* reaction Mo((CH3)3CN)2Cl2* → Mo((CH3)3CN)Cl2* + (CH3)3CN* on Mo(110) precovered with 9.1 CO per nm², 1.75 nm² surface supercell: harmonic transition-state theory on r2SCAN+rVV10//rev-vdW-DF2 (remark: the same calculation in rev-vdW-DF2 missed its lab check on clean surfaces' barriers; the surface itself rearranges; the layer rearranges into a higher form than its reference, and a lower one may exist; it may split as it lands; a ligand has nearly left the adsorbed molecule; the barrier may be far too high, as the path may not begin at the reactant's lowest pose; only an estimate, as no saddle converged; may be too fast, as any rise to the separated fragments isn't counted) log10 k_fwd (s⁻¹) at 200 °C -6.4, log10 k_fwd (s⁻¹) at 300 °C -2.7, log10 k_fwd (s⁻¹) at 400 °C -0.2
* amorphous multicomponent oxide with In, Ga and Zn cations in a mole ratio of 1:1:4, O atom (bonded to 1 Ga and 3 Zn; 3.29 Å from the defect) at interstitial H (charge +1; as a hydroxyl; nearest metals Zn at 2.3 Å, Ga at 2.6 Å, Ga at 2.7 Å, In at 2.9 Å and Zn at 2.9 Å): r2SCAN (remark: not checked against measurements; a learned potential made the glass; without the cell's charged background, about 0.2 eV higher per unit of positive charge; with the core hole its sign may differ) initial-state O 1s binding energy relative to the average for oxygen in the defect-free film 0.41 eV, O 1s BE shift (initial state only, same atom, defective minus pristine) 0.09 eV
* bare Ir(111) slab, C atom (in CO; bonded to O, and to 3 Ir of the surface) of the adsorbed product of the step CCTBA → CO* + C11H10Co2O5* (CCTBA dissociates at its Co-C bond), adsorbed at a surface density of 0.98 × 10¹⁴ per cm²: r2SCAN+rVV10 (remark: the product may have lower forms) C–O bond length 1.19 Å, C(adsorbate)-Ir(surface) bond distance 2.09 Å, Δz above the uppermost heavy atom of the adsorbate-free surface 1.4 Å
* CH3C(CH2)NH2 adsorbed on Al/Cu-terminated θ-CuAl2(101): optB88-vdW//rev-vdW-DF2 (remark: the same calculation in rev-vdW-DF2 missed its lab check on binding energies) adsorption Gibbs free energy ΔG_ads(T, p) at T = 200 °C and p = 10 Pa, harmonic approximation 0.28 eV, adsorption Gibbs free energy ΔG_ads(T, p) at T = 300 °C and p = 10 Pa, harmonic approximation 0.53 eV, adsorption Gibbs free energy ΔG_ads(T, p) at T = 400 °C and p = 10 Pa, harmonic approximation 0.78 eV
* a-In-Ga-O (cation ratio In:Ga = 1:5), O atom (bonded to 3 Ga at 1.85 to 1.90 Å), defect-free, melt-quenched sample 5: HSE06 on r2SCAN geometries (remark: such values missed their lab check; a learned potential made the glass) ¹⁷O quadrupolar coupling constant C_Q 4.35 MHz
* amorphous multicomponent oxide with In, Ga and Zn cations in a mole ratio of 3:1:2, O atom (neighbours Ga at 1.90 Å (which has 4 O), Zn at 1.98 Å (4 O), In at 2.13 Å (5 O); 1.72 Å from the defect) at an O vacancy (charge +2; the missing O was bonded to 3 In and 1 Ga; nearest metals Ga at 2.2 Å, In at 2.3 Å, In at 2.4 Å, In at 2.5 Å and Zn at 3.2 Å), broadening width 1 eV, energies corrected to reproduce the experimental peak in ZnO: LAK with a full core hole on r2SCAN geometries (remark: not checked against measurements; a learned potential made the glass) maximum cross-section σ_max of the 1st of 5 O K-edge absorption peaks 1.41 Mb, O K-edge XANES peak height (absolute cross section, 2nd of 5 peaks) 0.53 Mb, O K-edge XAS peak height (absolute cross section, 3rd of 5 peaks) 0.53 Mb, peak absorption cross section σ_peak at the oxygen K edge (4th peak out of 5) 0.35 Mb, peak absorption cross section σ_peak at the oxygen K edge (5th peak out of 5) 0.39 Mb
* a regular Ge-O bond near the interface of HfO2 on Ge(001), 0.0 Å into the Ge from interface 1, the upper (001) face of Ge against HfO2, total charge 0, reaction: Ge-O + H2 → Ge-H + H-O: HISS (remark: one path at one site in one model; the bonds that change differ from those named; an end point may not be fully relaxed; the path dips below its start; not checked against measurements) forward barrier height 1.88 eV
* 2H-MoSe2 (P63/mmc) with S on 2.08% of the Se sites (6.7×10²⁰ cm⁻³), bulk layered crystal, periodic array of neutral dopants, at the undoped r2SCAN+rVV10 lattice, no spin-orbit coupling: r2SCAN on r2SCAN+rVV10 geometries (remark: not checked against measurements) v_doped/v_undoped (conduction band velocity, supercell folding corrected, at the filling level for one electron per dopant) 0.99, unfolded conduction-band spectral weight at the Fermi level expected for one electron per dopant 99 %, site-projected CB weight on S (at the filling level for 1 electron/dopant) 0.5 %, host CB weight on the substitution site before doping (at EF for one electron per dopant) 0.5 %
* zircon-type ZrSiO4, F-La pair (F_O–La_Zr), charge +1, spin 1/2, about C1 symmetry, nucleus: Si with 4 O at 1.60 to 1.65 Å, 1.65 Å from the atom with the most spin: DD-PBE0 on HSE06 geometries (remark: the defect's images may have set the spin's place) spin density integrated over the atom's Voronoi cell -0.007 electrons
* breaking of the Si-C bond in a cluster model of SiC or SiCO, Si(OH)3-CH2SiH3, by H2O in the aqueous phase, 6 further explicit waters, in pure water, an alternative to the lowest path found, dissociative path: r2SCAN-D4/SMD//B3LYP-D4 (remark: this method missed its lab check; rough, as a constrained structure stands in for a saddle) Δ‡G at 25 °C (greatest increase from the reactants or any preceding local minimum) 160.6 kJ/mol
* outward diffusion of hydrogen at the ferromagnetic Co(0001) surface, most weakly bound atom of a 10.5 atoms/nm² H adlayer (5 per cell), the rest remaining adsorbed, from its most stable site at a depth of 2.15–4.3 Å to its most stable subsurface site within 2.15 Å of the surface: rev-vdW-DF2 (remark: not checked against measurements) effective barrier for the overall process, ZPE not included 0.62 eV, ΔE_ZPE (transition state minus initial state) 0.02 eV, rate prefactor ν at 300 °C 9.3e+12 s⁻¹
* Mg substituting for Al at the Σ3 (111)[1-10] symmetric tilt grain boundary in RhAl with the CsCl structure, Γ = 1/0.61 atoms/nm²: r2SCAN (remark: not checked against measurements) min E_seg vs. substitutional solute in bulk RhAl (E_seg < 0: segregation favored) 0.10 eV
* bare amorphous Al2O3 surface, ligand transfer O* + COF2 → O-COF* + F*, which hands F to a top Al atom (originally bonded to 3 O), surface unit cell of 1.11 nm²: RPBE//r2SCAN+rVV10 (remark: not checked against measurements; a halogen has also taken the site of a surface O; one patch of a glass that a learned potential made) energy of reaction at the most stable site found, referenced to the separated reactants -2.33 eV
* amorphous multicomponent oxide with In, Ga and Zn cations in a mole ratio of 5:1:3, O atom (of a hydroxyl; neighbours In at 2.10 Å (which has 5 O), In at 2.23 Å (6 O); H at 0.969 Å; 0.97 Å from the defect) at interstitial H (charge -1; as a hydroxyl; nearest metals In at 2.5 Å, In at 2.6 Å, In at 2.6 Å, Ga at 2.7 Å and Zn at 3.0 Å): r2SCAN (remark: not checked against measurements; a learned potential made the glass; it may ionize in a larger cell; metals trap two of the electrons, and in HSE06 such forms are almost never as stable as charge +1; without the cell's charged background, about 0.2 eV higher per unit of positive charge; with the core hole its sign may differ) initial-state O 1s binding energy relative to the average for oxygen in the defect-free film 1.15 eV, O 1s BE shift (initial state only, same atom, defective minus pristine) 1.55 eV
* bilayer of GaSe-type GaInSe2 (Se-Ga-In-Se from the bottom) on ZrSe2 in AbC AbbA stacking, stacking notation starts at the bottom, capitals mark anions, common in-plane lattice imposed on the layers: LDA (remark: not checked against measurements) van der Waals gap (distance between facing atomic planes) 2.863 Å, electrostatic potential of the top vacuum region relative to the bottom one -203.6 mV, interlayer shear phonon frequency with the layers treated as rigid 18.5 cm-1, layer-breathing phonon frequency with the layers treated as rigid 31.3 cm-1
* the reaction HCOOH* → CHOH* + O* on Ru(10-15) precovered with 2.4 Me-amd per nm², 1.69 nm² cell, Me-amd: N,N'-dimethylacetamidinate: rev-vdW-DF2 (remark: this method missed its lab check on clean surfaces' barriers; any barrier to entering the layer is left out) Ea,app (from the gas-phase reactant) -0.19 eV